{"compound": "gaseous AlHEt", "system": "name: ethylhydridoaluminium", "method": "ωB97M-V//ωB97X-D3(BJ)", "Al 3p share of the orbital emptied by vertical ionization [%]": 46, "Al 3s share of the orbital emptied by vertical ionization [%]": 25, "H 1s share of the orbital emptied by vertical ionization [%]": 10, "C 2p share of the orbital emptied by vertical ionization [%]": 10, "share of the orbital emptied by vertical ionization that lies outside the free atoms' occupied shells [%]": 7, "root-mean-square radius of the orbital emptied by vertical ionization [Å]": 1.8}
{"compound": "gaseous AlMe(iBu)", "system": "name: isobutyl(methyl)aluminium", "method": "ωB97M-V//ωB97X-D3(BJ)", "Al 3p share of the orbital emptied by vertical ionization [%]": 39, "Al 3s share of the orbital emptied by vertical ionization [%]": 27, "C 2p share of the orbital emptied by vertical ionization [%]": 17, "H 1s share of the orbital emptied by vertical ionization [%]": 6, "share of the orbital emptied by vertical ionization that lies outside the free atoms' occupied shells [%]": 7, "root-mean-square radius of the orbital emptied by vertical ionization [Å]": 1.9}
{"compound": "gaseous AlMe2(PH3)", "system": "name: dimethyl(phosphine)aluminium", "method": "ωB97M-V//ωB97X-D3(BJ)", "Al 3p share of the orbital emptied by vertical ionization [%]": 46, "Al 3s share of the orbital emptied by vertical ionization [%]": 19, "H 1s share of the orbital emptied by vertical ionization [%]": 12, "C 2p share of the orbital emptied by vertical ionization [%]": 7, "P 3p share of the orbital emptied by vertical ionization [%]": 4, "share of the orbital emptied by vertical ionization that lies outside the free atoms' occupied shells [%]": 9}
{"compound": "gaseous AlH(OSiH3)", "system": "name: hydrido(siloxo)aluminium", "method": "ωB97M-V//ωB97X-D3(BJ)", "Al 3p share of the orbital emptied by vertical ionization [%]": 36, "Al 3s share of the orbital emptied by vertical ionization [%]": 34, "H 1s share of the orbital emptied by vertical ionization [%]": 15, "O 2p share of the orbital emptied by vertical ionization [%]": 7, "share of the orbital emptied by vertical ionization that lies outside the free atoms' occupied shells [%]": 6, "root-mean-square radius of the orbital emptied by vertical ionization [Å]": 1.7}